Ni(iPr-dad)2 adsorbed on Si-terminated NiSi2(111) (iPr-dad: 1,4-diisopropyl-1,4-diazabutadiene) was studied in optB88-vdW//rev-vdW-DF2 (remark: the same calculation in rev-vdW-DF2 missed its lab check on binding energies), where its ΔG_ads (harmonic approximation, 200 °C, 10 Pa) equals 0.00 eV, its ΔG_ads (harmonic approximation, 300 °C, 10 Pa) equals 0.30 eV and its ΔG_ads (harmonic approximation, 400 °C, 10 Pa) equals 0.59 eV. I atom adsorbed on the Hf/N-terminated (100) surface of HfN was studied in optB88-vdW//rev-vdW-DF2 (remark: the same calculation in rev-vdW-DF2 missed its lab check on binding energies; the program warned about an electronic state), where its ΔG_ads (harmonic approximation, 200 °C, 10 Pa) equals -2.83 eV, its ΔG_ads (harmonic approximation, 300 °C, 10 Pa) equals -2.63 eV and its ΔG_ads (harmonic approximation, 400 °C, 10 Pa) equals -2.42 eV. adsorbed AlHI2 on Al-terminated Al3Ta(110) was studied in r²SCAN+rVV10//rev-vdW-DF2 (remark: the same calculation in rev-vdW-DF2 missed its lab check on binding energies), where its ΔG_ads (harmonic approximation, 200 °C, 10 Pa) equals -1.35 eV, its ΔG_ads (harmonic approximation, 300 °C, 10 Pa) equals -1.07 eV and its ΔG_ads (harmonic approximation, 400 °C, 10 Pa) equals -0.80 eV. AlFI2/CoAl(110) with mixed Al/Co termination was studied in optB88-vdW//rev-vdW-DF2 (remark: the same calculation in rev-vdW-DF2 missed its lab check on binding energies; an adsorbate has partly split; some starts fell apart, so it may be short-lived), where its ΔG_ads (harmonic approximation, 200 °C, 10 Pa) equals -1.94 eV, its ΔG_ads (harmonic approximation, 300 °C, 10 Pa) equals -1.67 eV and its ΔG_ads (harmonic approximation, 400 °C, 10 Pa) equals -1.40 eV. Within RPBE//rev-vdW-DF2, CH2CO adsorbed on Ru(0001) (remark: the same calculation in rev-vdW-DF2 missed its lab check on binding energies) is found to have a ΔG_ads (harmonic approximation, 200 °C, 10 Pa) of 0.24 eV, a ΔG_ads (harmonic approximation, 300 °C, 10 Pa) of 0.51 eV and a ΔG_ads (harmonic approximation, 400 °C, 10 Pa) of 0.78 eV. Within rev-vdW-DF2, adsorbed SiHBr3 on Si-terminated Mo3Si(110) (remark: this method missed its lab check on binding energies; some starts fell apart, so it may be short-lived) is found to have a ΔG_ads (harmonic approximation, 200 °C, 10 Pa) of 0.68 eV, a ΔG_ads (harmonic approximation, 300 °C, 10 Pa) of 0.93 eV and a ΔG_ads (harmonic approximation, 400 °C, 10 Pa) of 1.18 eV. H2O adsorbed on Ru/Si-terminated CsCl-type RuSi(110) was studied in rev-vdW-DF2 (remark: this method missed its lab check on binding energies), where its ΔG_ads (harmonic approximation, 200 °C, 10 Pa) equals 0.61 eV, its ΔG_ads (harmonic approximation, 300 °C, 10 Pa) equals 0.82 eV and its ΔG_ads (harmonic approximation, 400 °C, 10 Pa) equals 1.02 eV. MoOI adsorbed on the (110) facet of tetragonal-phase MoSi2 terminated by molybdenum and silicon was studied in rev-vdW-DF2 (remark: this method missed its lab check on binding energies), where its ΔG_ads (harmonic approximation, 200 °C, 10 Pa) equals -4.15 eV, its ΔG_ads (harmonic approximation, 300 °C, 10 Pa) equals -3.85 eV and its ΔG_ads (harmonic approximation, 400 °C, 10 Pa) equals -3.55 eV.